DFT results

- In2GaBP3Sb [Amm2]: r2SCAN harmonic average of the effective mass of holes over crystal directions 0.181 m0, maximum zone-centre vibrational frequency of the computational cell 573.6 cm-1, enthalpy of mixing ΔH_mix from the Amm2 end members In₃BP₃Sb and Ga₃BP₃Sb 33.84 meV atom⁻¹
- TaNb₂Au₆Ga₃ [Cmmm]: vdW-DF-C09 DOS near E_F (about ±0.4 eV) 0.525 states/eV per atom
- BaSrZnP2 [Cmc21]: HSE06 calculated direct band gap 1.487 eV, harmonic average of the effective mass of holes over crystal directions 0.377 m0
- AgHg₂BSe₃S [Pmn2₁]: PBEsol bulk modulus B_0 62 GPa
- B1 aluminum nitride, (110) in-plane biaxial strain of -1%: QSGW calculated E_g 7.23 eV; vs experimental value: unstrained AlN (wurtzite, P63mc): band gap 6.1 eV (0 K)
- Sc₂HfN [Immm], (001) in-plane biaxial strain of +1.2%: r2SCAN DOS near E_F (about ±0.2 eV) 0.728 states/eV per atom, mean carrier speed at the Fermi energy 2.814 10⁵ m/s, strain energy per atom 4.335 meV atom⁻¹, mean in-plane stress σ_∥ (positive = tensile) 3.249 GPa
- Ba₂IrO₄ [I4/mmm], +2.4% shear, axes [100] and [001]: r2SCAN mean distance to the closest neighbouring atom 2.214 Å, shortest center-to-vertex distance in the O coordination polyhedron 2.005 Å, longest O bond length in the first coordination shell 2.060 Å
- CuCdHgAs₂O₈ [P1]: r2SCAN magnetic moment 0.08 μB per atom
- Ta2Nb [I4/mmm]: LDA elastic constant C13 166.7 GPa, elastic constant C33 298.4 GPa, elastic constant C44 51.03 GPa, polycrystalline Poisson's ratio ν (Hill average) 0.376, polycrystalline longitudinal sound velocity 4.413 km/s, transverse sound velocity v_t of the polycrystalline aggregate 1.967 km/s
- CaHf₂Pt₂ [I4/mmm]: r2SCAN+SOC DOS near E_F (about ±0.2 eV) 0.481 states/eV per atom
- Ta4N3 [I4/mmm], +2.4% uniaxial strain along [001]: r2SCAN (remark: without LO-TO splitting) highest optical phonon frequency at Γ 559 cm-1
- Cs2PbClBr5 [I4mm]: PET-OMat-S (machine-learned potential) volume per atom 39.9 Å3/atom